DFT results

* Y2NiBe2Si (Pmm2), spin-orbit: if heavy: linear response in r²SCAN electron-phonon interaction constant λ 0.45
* Y5SiTe5 (C2/m): r²SCAN+rVV10 magnetization M 0.00 μ_B/atom
* CaAu2Si2 (I4/mmm): phonons alone in r²SCAN, at 300 K r2SCAN electron mean free path at room temperature 11.4 nm
* rhombohedral Al4C3 (R-3m): HSE06+D3 computed direct band gap 2.90 eV, density 3.07 g/cm³, decomposition energy (negative if stable) -197 meV atom⁻¹; vs measured: density = 2.95 g/cm³ (D71)
* L12 Cu3Al (Pm-3m): r²SCAN current spin polarisation (positive for majority spin) 0.00 %, minimum plasma frequency over all directions 9.18 eV, largest plasma energy ħω_p along any direction 9.18 eV, ρλ product 6.9 10⁻¹⁶ Ω m², ρλ along the best axis 6.9 10⁻¹⁶ Ω m², resistivity scaling figure of merit ρ_0 × λ (worst axis) 6.9 10⁻¹⁶ Ω m²
* MgNi2Sn (Fm-3m), (331) surface, no spin: r²SCAN work function Φ 4.04 eV
* HgZn2Te3 (Cc): r²SCAN+rVV10 magnetization M 0.00 μ_B/atom
* Y3ZrO6 (R-3), (21-34) surface: r²SCAN surface energy σ 1.09 J/m2
* HfTaC2 (R-3m): r²SCAN, intrinsic part, bands filled at 300 K σ_SH (r2SCAN) -254 ħ/e S/cm, SHC for spin along the spin-current direction (r2SCAN) 41 ħ/e S/cm
* Zn2InPSe2 (Imm2): r²SCAN+rVV10 E_form -0.65 eV per atom
* ScHfIrPtSb2 (P3m1): r²SCAN+rVV10 mean atomic volume 20.9 Å^3/atom
* Mg3TaON3 (R3m): r²SCAN optical permittivity ε_opt 7.15, lowest zone-center optical phonon frequency 163 cm^-1, highest zone-centre phonon wavenumber with the longitudinal-optical (LO) correction 756 cm^-1, mean polar phonon frequency 221 cm^-1
* InGeSiP (Pmn21): r²SCAN+rVV10 magnetization M 0.00 μ_B/atom
* AlSi8As (Pmn21): r²SCAN+rVV10 lattice contribution to the thermal conductivity along a at room temperature (Boltzmann transport, r2SCAN functional) 66.90 W m⁻¹ K⁻¹, lattice thermal cond. κ_latt ∥ b (T = 300 K, r2SCAN, Boltzmann eq.) 33.84 W m⁻¹ K⁻¹, c-axis phonon thermal conductivity κ_ph at room temperature (Boltzmann transport equation, r²SCAN meta-GGA) 45.88 W m⁻¹ K⁻¹, Λ_50 at room temperature (phonon BTE, r2SCAN) 390.7 nm, r2SCAN-BTE orientationally averaged lattice thermal conductivity at room temperature in the isotopically pure limit 50.20 W m⁻¹ K⁻¹, relative weight of four-phonon processes in the scattering of heat-conducting phonons at room temperature (r2SCAN Boltzmann transport) 6.1 %
* Ba2OSe (Pnma): r²SCAN+rVV10 density 5.36 g/cm³, decomposition energy (negative if stable) 34 meV atom⁻¹, cohesive energy 5.08 eV per atom
* ZnMnTi2O6 (R3): r²SCAN+U mean atomic volume 10.5 Å^3/atom
* Cu6V2SeS7 (R3m): r²SCAN+rVV10 G 28 GPa, E 71 GPa
* Fe6O7 (P21/c): r²SCAN+U E_form -1.50 eV per atom
* ZnAl10O16 (R3m): r²SCAN magnetization M 0.00 μ_B/atom
* pre-perovskite PbTiO3 (I4/m): HSE06 computed band gap 3.61 eV
* TiV6O8F6 (C2/m): r²SCAN computed band gap 0.00 eV
* Y4ZrIr2(110) slab (C2/c): r²SCAN work function Φ 2.99 eV
* FeGaN2 (Pna21): r²SCAN computed band gap 1.75 eV
* Y2Au3Al5 (Cmc21): r²SCAN electron-phonon resistivity at room temperature along the direction of highest conductivity 15.72 micro-ohm cm, ratio of the resistivity along the least conductive direction to that along the most conductive 8.74, phonon contribution to the resistivity at 77 K (Ziman formula, r2SCAN meta-GGA) 5.01 micro-ohm cm, r2SCAN phonon-limited TCR at room temperature 0.368 % per K, τ_Drude (300 K, r2SCAN) 13.6 fs, unscreened plasma frequency ω_p from the r²SCAN functional 3.35 eV